First-principles data

1. ZnSnP<sub>2</sub> (zinc tin diphosphide) in Pmc2<sub>1</sub>: r2SCAN meta-GGA enthalpy of formation -0.26 eV atom⁻¹ [measured: ZnSnP2 (I-42d): formation enthalpy = -86.6 kJ/mol]
2. Nb<sub>2</sub>Ni<sub>5</sub>Cu intermetallic in Pm, (20-1) face, no spin: r2SCAN meta-GGA specific surface energy 2.44 J/m²